Computed values

zinc-blende ZnS (space group F-43m), Ru on Zn's site by DD-RSH-CAM → distance from the Ru atom to its nearest neighbour, S (charge +2) 2.23 Å, displacement of the Ru atom from the lattice site (charge +2) 0.05 Å, distance from the Ru atom to its nearest neighbour, S (charge +1) 2.27 Å, displacement of the Ru atom from the lattice site (charge +1) 0.12 Å, distance from the Ru atom to its nearest neighbour, S (charge 0) 2.41 Å, displacement of the Ru atom from the lattice site (charge 0) 0.02 Å
stibnite Sb2S3 (space group Pnma), Ru_Sb center, Wyckoff position 4c, coordinated by 5 S at an average distance of 2.70 Å by r²SCAN+rVV10 (remark: this charge state isn't settled) → distance from the Ru atom to its nearest neighbour, S (charge +2) 2.18 Å, displacement of the Ru atom from the lattice site (charge +2) 0.50 Å, distance from the Ru atom to its nearest neighbour, S (charge +1) 2.23 Å, displacement of the Ru atom from the lattice site (charge +1) 0.39 Å, distance from the Ru atom to its nearest neighbour, S (charge 0) 2.26 Å, displacement of the Ru atom from the lattice site (charge 0) 0.31 Å